First-principles data

At the r2SCAN+rVV10//rev-vdW-DF2 level, adsorbed CH$_{3}$NC(CH$_{3}$)(O)NCH$_{3}$ on Ru(0001) (remark: the same calculation in rev-vdW-DF2 missed its lab check) shows a formation energy (against CH4(g), NH3(g), H2O(g) and H2(g)) of 3.46 eV.
According to RPBE ΔSCF on r2SCAN+rVV10 geometries, a Si atom (in C2H6ClSi; bonded to 2 C and Cl, and to Si of the surface) of reacted SiMe2Cl2 (split into C2H6ClSi (on Ni and Si) and Cl (on Si)) on clean (010)-oriented NiSi surface (Pnma convention, b shorter than a and c) (adsorbed at a surface density of 0.89 × 10¹⁴ per cm²) (remark: its lab check passed, but had no case like this; the thin slab distorts; the surface is metastable, as it has a lower form; other products may be lower) has a core-level Si 2p3/2 binding energy (from the Fermi level, calibrated to one measured line) of 100.61 eV and a core-level Si 2p3/2 binding-energy shift (relative to the substrate's own line) of 0.93 eV.
At the ωB97M-V/SMD//B3LYP-D4 level, the oxidation of the Si-Si linkage in SiH(SiH$_{3}$)$_{2}$-SiH$_{3}$ (a molecular model of silicon) in aqueous media with Cl$_{2}$ as the oxidant (extra explicit H2O: 3, etchant: 1 mol/L, mechanism: one-step oxidation) (remark: this method missed its lab check; the change with temperature is unreliable) shows a Gibbs energy barrier at 80 °C (largest rise from the reactants or any minimum reached first) of 108.4 kJ/mol and a log10 of the Eyring rate per bond in s⁻¹ (80 °C, 1 mol/L of etchant) of -3.2.
According to r2SCAN on HSE06 geometries, a titanium substitutional on hafnium in monoclinic HfO$_{2}$ (charge +1, spin 1/2, about C1 symmetry, nucleus: Hf with 7 O at 2.03 to 2.27 Å, 2.27 Å from the atom with the most spin) has a net spin on the atom (in its Voronoi cell) of -0.011 electrons.
According to ωB97M-V/C-PCM//B3LYP-D4 with no outer waters, the aqueous equilibrium [Co(H2O)6]²⁺ + NCS⁻ ⇌ [Co(NCS)(H2O)5]⁺ + H2O (ligand, in any protonation state: thiocyanate) (remark: the same calculation in ωB97M-V/SMD missed its lab check) has a log10 of the binding constant at 25 °C of 6.2.
According to r2SCAN, P42/nmc tetragonal HfO$_{2}$ containing 12.5% yttrium and 12.5% niobium on the metal sites (fully relaxed Hf$_{24}$Y$_{4}$Nb$_{4}$O$_{64}$ supercell, one special quasi-random structure) (remark: not checked against measurements) has a shortest edge of the pseudocubic cell of 5.095 Å, a middle edge of the pseudocubic cell of 5.109 Å and a longest edge of the pseudocubic cell of 5.199 Å.
At the r2SCAN ΔSCF on HSE06 geometries level, an O atom (bonded to 2 Si at 1.60 to 1.61 Å with an angle of 146°; 3.8 Å from the defect's centre; 5.6 Å into the amorphous SiO2 from the interface) at interstitial H (charge -1; 4.3 Å into the amorphous SiO2 from the interface) in a stack of SiO$_{2}$/Si$_{0.75}$Ge$_{0.25}$(001) strained to Si (remark: atoms' shifts narrowly missed their lab check; one small model of the interface; the alloy is an ordered stand-in) shows a core-level O 1s binding-energy shift (relative to the same atom without the defect) of -0.60 eV.
At the scalar-relativistic r2SCAN level, the isolated neutral F–Pt diatomic system (lowest state found, a positive value means Pt is the positive end of the dipole) shows a dipole moment (0.25 Å apart) of 1.12 D, a dipole moment (0.3 Å apart) of 1.68 D, a dipole moment (0.35 Å apart) of 1.64 D, a dipole moment (0.4 Å apart) of 1.33 D, a dipole moment (0.45 Å apart) of -1.97 D and a dipole moment (0.5 Å apart) of -2.66 D.